r2SCAN+D3(BJ) gives a (11-20)-oriented rhombohedral vanadium boride VB3 surface [R-3m, No. 166] (5.8 Å film) an E_surf of 3.76 J/m2.
GGA-PBEsol predicts that a (11-20)-oriented trigonal yttrium scandium sulfide YSc2S3 surface [P-3m1, No. 164] (5.6 Å film) has an E_surf of 1.13 J/m2.
r²SCAN gives a (010)-oriented orthorhombic cadmium telluride CdTe surface [Pbca, No. 61] (13.8 Å film) an E_surf of 0.17 J/m2.
SOGGA gives a (11-20)-oriented rhombohedral C1 Hf2 Sb1 surface [R-3m, No. 166] (10.1 Å film) (remark: doubtful: it includes the strain energy of another functional's geometry) an E_surf of 2.08 J/m2.
r2SCAN+D3(BJ)-ATM predicts that a (11-20)-oriented rhombohedral vanadium aluminum carbide V2AlC surface [R3m, No. 160] (4.3 Å film) has an E_surf of 3.05 J/m2.
vdW-DF3-opt1 gives the (110) surface of RbKAuAs [Ama2] (4.9 Å film) (remark: doubtful: it includes the strain energy of another functional's geometry) an E_surf of 0.49 J/m2.
PET-OMat-S (machine-learned potential) predicts that a (001)-oriented surface of monoclinic Ta3Nb8 intermetallic [C2/m, No. 12] (18.6 Å film) has an E_surf of 2.35 J/m2.
GGA-PBEsol gives a (001)-oriented tetragonal Rb surface [I4/mmm, No. 139] (10.7 Å film) an E_surf of 0.11 J/m2.
HSE gives the (10-10) surface of layered LiMoO2 [R-3m] (4.8 Å film) (remark: doubtful: it includes the strain energy of another functional's geometry) an E_surf of 1.41 J/m2.
PET-OMat-S (machine-learned potential) predicts that a (11-20)-oriented surface of hexagonal HfAuAl intermetallic [P-6m2, No. 187] (11.0 Å film) has an E_surf of 1.57 J/m2.
HSE gives a (100)-oriented tetragonal calcium iridium iron germanide CaIrFeGe2 surface [I-4m2, No. 119] (6.1 Å film) (remark: doubtful: it includes the strain energy of another functional's geometry) an E_surf of 1.11 J/m2.
HSE predicts that a (100)-oriented orthorhombic titanium carbide Ti3C surface [Immm, No. 71] (9.1 Å film) (remark: doubtful: it includes the strain energy of another functional's geometry) has an E_surf of 2.71 J/m2.
r²SCAN gives a (11-20)-oriented surface of rhombohedral CoAg2Cu intermetallic [R3m, No. 160] (8.1 Å film) an E_surf of 1.09 J/m2.
HSE predicts that a (100)-oriented surface of orthorhombic TaIr intermetallic [Pmma, No. 51] (6.9 Å film) (remark: doubtful: it includes the strain energy of another functional's geometry) has an E_surf of 2.72 J/m2.
GGA-PBEsol predicts that the (100) surface of Pt3In [I4/mmm] (8.1 Å film) has an E_surf of 1.70 J/m2.
EAM (force field) predicts that a (100)-oriented surface of tetragonal TaPd intermetallic [P4/nmm, No. 129] (9.8 Å film) has an E_surf of 2.01 J/m2.
HSE gives the (010) surface of MgCd2SSe2 [Cmc21] (3.6 Å film) an E_surf of 0.30 J/m2.
PET-OMAD-S (machine-learned potential) predicts that a (110)-oriented surface of monoclinic TiTa2Nb2 intermetallic [C2/m, No. 12] (8.7 Å film) has an E_surf of 2.38 J/m2.
HSE predicts that a (010)-oriented monoclinic magnesium copper indium telluride MgCuInTe3 surface [Cm, No. 8] (6.6 Å film) has an E_surf of 0.33 J/m2.
HSE gives the (010) surface of TlMnCl3 [Pnma] (3.8 Å film) an E_surf of 0.07 J/m2.
BEEF-vdW predicts that the (001) surface of Co2Cu2Al [I4/mmm] (14.2 Å film) (remark: doubtful: it includes the strain energy of another functional's geometry) has an E_surf of 1.46 J/m2.
LDA predicts that a (11-20)-oriented trigonal calcium copper sulfide CaCu2S2 surface [P-3m1, No. 164] (7.7 Å film) (remark: doubtful: it includes the strain energy of another functional's geometry) has an E_surf of 0.75 J/m2.
HSE gives a (11-20)-oriented hexagonal titanium gold indium carbide Ti4AuInC2 surface [P-6m2, No. 187] (4.6 Å film) (remark: doubtful: it includes the strain energy of another functional's geometry) an E_surf of 2.24 J/m2.
HSE gives a (100)-oriented surface of tetragonal VPd5Au2 intermetallic [I4/mmm, No. 139] (3.9 Å film) (remark: doubtful: it includes the strain energy of another functional's geometry) an E_surf of 1.36 J/m2.